Simulation summary

| Crystal | Space group | Theory | Volume [Å³ per atom] |
|---|---|---|---|
| TiTaNb4N6 | P-6m2 | DFT-LDA | 10.3 |